First-principles data

r²SCAN gives AgPdSc (space group Cmcm, No. 63) an average Bader volume per Sc atom of 11.0 Å³, an average Bader volume per Pd atom of 19.5 Å³ and an average Bader volume per Ag atom of 22.4 Å³.
r²SCAN+U gives LaCuF5 (space group C2/c) a minimum copper–fluorine bond distance d_min of 1.87 Å and a minimum lanthanum–fluorine bond distance d_min of 2.32 Å.
r²SCAN+rVV10 predicts that TiSc2Rb3Se6 (space group C2/m, No. 12) has an average Bader volume per Rb atom of 26.8 Å³, an average Bader volume per Sc atom of 10.9 Å³, an average Bader volume per Ti atom of 11.2 Å³ and an average Bader volume per Se atom of 34.3 Å³.
r²SCAN predicts that B1 ThC has a Th 6d PDOS at E_F (states/eV/Th atom) of 0.20, a Th 5f PDOS at E_F (states/eV/Th atom) of 0.12 and a C 2p PDOS at E_F (states/eV/C atom) of 0.41.
r²SCAN predicts that OsNaCsO4 (space group I-4, No. 82) has a modulus of the sodium nuclear quadrupole coupling e²Qq/h of 0.124 MHz, a max. NQR freq. (Na) of 0.062 MHz, a principal component of the electric field gradient at the oxygen site of 8.07 ×10²¹ V/m², an O quadrupolar asymmetry parameter η_Q of 0.55, a modulus of the oxygen nuclear quadrupole coupling e²Qq/h of 5.00 MHz and a max. NQR freq. (O) of 1.42 MHz.
r²SCAN gives Ag2PdSr4 (space group C2/m, No. 12) a Sr 4d PDOS at E_F (states/eV/Sr atom) of 0.44, a Pd 4d PDOS at E_F (states/eV/Pd atom) of 0.037 and an Ag 4d PDOS at E_F (states/eV/Ag atom) of 0.020.
r²SCAN predicts that Ni2B (space group Fddd, No. 70) has a small-sphere absorption in water over the 400–700 nm range of 18 μm²/μm³ and a small-sphere absorption in water over the 700–1350 nm range of 4.8 μm²/μm³.
r²SCAN gives In3PdSc3Ge2 (space group P-62m, No. 189) a heat of formation of -0.64 eV/atom.